First-principles data

- gaseous GeMe3Cl, name: chlorotrimethylgermane: binary-encounter-Bethe (BEB) theory on Hartree-Fock orbitals with an ωB97M-V threshold (remark: not checked against measurements) electron-impact TICS at 100 eV 14.7 Å², electron-impact TICS at 200 eV 11.4 Å², electron-impact TICS at 500 eV 6.51 Å², electron-impact TICS at 1000 eV 3.91 Å²
- gaseous Ga(OAc)3, name: tris(acetato)gallium: binary-encounter-Bethe (BEB) theory on Hartree-Fock orbitals with an ωB97M-V threshold (remark: not checked against measurements) electron-impact TICS at 100 eV 22.9 Å², electron-impact TICS at 200 eV 19.6 Å², electron-impact TICS at 500 eV 12.3 Å², electron-impact TICS at 1000 eV 7.73 Å²
- gaseous CF2ICF2I, name: tetrafluoro-1,2-diiodoethane: binary-encounter-Bethe (BEB) theory on Hartree-Fock orbitals with an ωB97M-V threshold (remark: not checked against measurements) electron-impact TICS at 100 eV 15.0 Å², electron-impact TICS at 200 eV 12.3 Å², electron-impact TICS at 500 eV 7.52 Å², electron-impact TICS at 1000 eV 4.65 Å²
- gaseous AlClBr2, name: dibromochloroaluminium: binary-encounter-Bethe (BEB) theory on Hartree-Fock orbitals with an ωB97M-V threshold (remark: not checked against measurements) electron-impact TICS at 100 eV 12.2 Å², electron-impact TICS at 200 eV 9.17 Å², electron-impact TICS at 500 eV 5.14 Å², electron-impact TICS at 1000 eV 3.06 Å²
- gaseous Cl2O, name: dichlorine monoxide: binary-encounter-Bethe (BEB) theory on Hartree-Fock orbitals with an ωB97M-V threshold (remark: not checked against measurements) electron-impact TICS at 100 eV 7.26 Å², electron-impact TICS at 200 eV 5.87 Å², electron-impact TICS at 500 eV 3.48 Å², electron-impact TICS at 1000 eV 2.12 Å²
- gaseous BCl2(NSi2H6), name: dichloro(disilylamino)borane: binary-encounter-Bethe (BEB) theory on Hartree-Fock orbitals with an ωB97M-V threshold (remark: not checked against measurements) electron-impact TICS at 100 eV 16.2 Å², electron-impact TICS at 200 eV 12.5 Å², electron-impact TICS at 500 eV 7.16 Å², electron-impact TICS at 1000 eV 4.29 Å²
- gaseous AlCl3(NH3), name: amminetrichloroaluminium: binary-encounter-Bethe (BEB) theory on Hartree-Fock orbitals with an ωB97M-V threshold (remark: not checked against measurements) electron-impact TICS at 100 eV 14.0 Å², electron-impact TICS at 200 eV 10.9 Å², electron-impact TICS at 500 eV 6.23 Å², electron-impact TICS at 1000 eV 3.74 Å²
- gaseous TaCl4(OSiMe3), name: tetrachloro(trimethylsiloxo)tantalum: binary-encounter-Bethe (BEB) theory on Hartree-Fock orbitals with an ωB97M-V threshold (remark: not checked against measurements; Hartree-Fock's electronic state may differ from DFT's) electron-impact TICS at 100 eV 26.8 Å², electron-impact TICS at 200 eV 21.2 Å², electron-impact TICS at 500 eV 12.4 Å², electron-impact TICS at 1000 eV 7.51 Å²
- gaseous GeO(OH)2, name: dihydroxooxogermanium: binary-encounter-Bethe (BEB) theory on Hartree-Fock orbitals with an ωB97M-V threshold (remark: not checked against measurements) electron-impact TICS at 100 eV 7.74 Å², electron-impact TICS at 200 eV 6.56 Å², electron-impact TICS at 500 eV 4.06 Å², electron-impact TICS at 1000 eV 2.51 Å²
- gaseous Pb(OH)2, name: dihydroxolead: binary-encounter-Bethe (BEB) theory on Hartree-Fock orbitals with an ωB97M-V threshold (remark: not checked against measurements; too low, as an outer core shell is left out) electron-impact TICS at 100 eV 7.22 Å², electron-impact TICS at 200 eV 5.89 Å², electron-impact TICS at 500 eV 3.53 Å², electron-impact TICS at 1000 eV 2.16 Å²
- gaseous GaCl2(OSiH3), name: dichloro(siloxo)gallium: binary-encounter-Bethe (BEB) theory on Hartree-Fock orbitals with an ωB97M-V threshold (remark: not checked against measurements) electron-impact TICS at 100 eV 13.2 Å², electron-impact TICS at 200 eV 10.6 Å², electron-impact TICS at 500 eV 6.40 Å², electron-impact TICS at 1000 eV 3.95 Å²
- gaseous IF2, name: iodine difluoride: binary-encounter-Bethe (BEB) theory on Hartree-Fock orbitals with an ωB97M-V threshold (remark: not checked against measurements) electron-impact TICS at 100 eV 5.84 Å², electron-impact TICS at 200 eV 5.03 Å², electron-impact TICS at 500 eV 3.16 Å², electron-impact TICS at 1000 eV 1.97 Å²
- gaseous SiOFBr, name: bromofluorooxosilicon: binary-encounter-Bethe (BEB) theory on Hartree-Fock orbitals with an ωB97M-V threshold (remark: not checked against measurements) electron-impact TICS at 100 eV 7.88 Å², electron-impact TICS at 200 eV 6.52 Å², electron-impact TICS at 500 eV 3.96 Å², electron-impact TICS at 1000 eV 2.43 Å²
- gaseous PH(CF3), name: hydrido(trifluoromethyl)phosphorus: binary-encounter-Bethe (BEB) theory on Hartree-Fock orbitals with an ωB97M-V threshold (remark: not checked against measurements) electron-impact TICS at 100 eV 7.44 Å², electron-impact TICS at 200 eV 6.49 Å², electron-impact TICS at 500 eV 4.14 Å², electron-impact TICS at 1000 eV 2.60 Å²
- gaseous InBr3(CO), name: tribromo(carbonyl)indium: binary-encounter-Bethe (BEB) theory on Hartree-Fock orbitals with an ωB97M-V threshold (remark: not checked against measurements) electron-impact TICS at 100 eV 16.9 Å², electron-impact TICS at 200 eV 13.2 Å², electron-impact TICS at 500 eV 7.77 Å², electron-impact TICS at 1000 eV 4.73 Å²
- gaseous CrCl3, name: chromium trichloride: binary-encounter-Bethe (BEB) theory on Hartree-Fock orbitals with an ωB97M-V threshold (remark: not checked against measurements; its ionization threshold is unsure; Hartree-Fock's electronic state may differ from DFT's) electron-impact TICS at 100 eV 11.3 Å², electron-impact TICS at 200 eV 9.04 Å², electron-impact TICS at 500 eV 5.36 Å², electron-impact TICS at 1000 eV 3.26 Å²
- gaseous ZnCl2(OH2), name: aquadichlorozinc: binary-encounter-Bethe (BEB) theory on Hartree-Fock orbitals with an ωB97M-V threshold (remark: not checked against measurements) electron-impact TICS at 100 eV 11.0 Å², electron-impact TICS at 200 eV 9.02 Å², electron-impact TICS at 500 eV 5.58 Å², electron-impact TICS at 1000 eV 3.50 Å²
- gaseous SnH3Cl, name: chlorotrihydridotin: binary-encounter-Bethe (BEB) theory on Hartree-Fock orbitals with an ωB97M-V threshold (remark: not checked against measurements) electron-impact TICS at 100 eV 7.83 Å², electron-impact TICS at 200 eV 5.81 Å², electron-impact TICS at 500 eV 3.23 Å², electron-impact TICS at 1000 eV 1.91 Å²
- gaseous AlH2(OH), name: dihydrido(hydroxo)aluminium: binary-encounter-Bethe (BEB) theory on Hartree-Fock orbitals with an ωB97M-V threshold (remark: not checked against measurements) electron-impact TICS at 100 eV 5.19 Å², electron-impact TICS at 200 eV 4.09 Å², electron-impact TICS at 500 eV 2.39 Å², electron-impact TICS at 1000 eV 1.45 Å²
- gaseous CoHCl, name: chlorohydridocobalt: binary-encounter-Bethe (BEB) theory on Hartree-Fock orbitals with an ωB97M-V threshold (remark: not checked against measurements; Hartree-Fock's electronic state may differ from DFT's) electron-impact TICS at 100 eV 6.59 Å², electron-impact TICS at 200 eV 5.35 Å², electron-impact TICS at 500 eV 3.31 Å², electron-impact TICS at 1000 eV 2.07 Å²
- gaseous GeFCl, name: chlorofluorogermylene: binary-encounter-Bethe (BEB) theory on Hartree-Fock orbitals with an ωB97M-V threshold (remark: not checked against measurements) electron-impact TICS at 100 eV 6.79 Å², electron-impact TICS at 200 eV 5.44 Å², electron-impact TICS at 500 eV 3.23 Å², electron-impact TICS at 1000 eV 1.97 Å²
- gaseous SbF4, name: antimony tetrafluoride: binary-encounter-Bethe (BEB) theory on Hartree-Fock orbitals with an ωB97M-V threshold (remark: not checked against measurements) electron-impact TICS at 100 eV 6.61 Å², electron-impact TICS at 200 eV 6.13 Å², electron-impact TICS at 500 eV 4.08 Å², electron-impact TICS at 1000 eV 2.61 Å²
- gaseous SnCl4(PH3), name: tetrachloro(phosphine)tin: binary-encounter-Bethe (BEB) theory on Hartree-Fock orbitals with an ωB97M-V threshold (remark: not checked against measurements) electron-impact TICS at 100 eV 18.7 Å², electron-impact TICS at 200 eV 14.3 Å², electron-impact TICS at 500 eV 8.11 Å², electron-impact TICS at 1000 eV 4.84 Å²
- gaseous AlCl3(PH3), name: trichloro(phosphine)aluminium: binary-encounter-Bethe (BEB) theory on Hartree-Fock orbitals with an ωB97M-V threshold (remark: not checked against measurements) electron-impact TICS at 100 eV 15.5 Å², electron-impact TICS at 200 eV 11.8 Å², electron-impact TICS at 500 eV 6.65 Å², electron-impact TICS at 1000 eV 3.97 Å²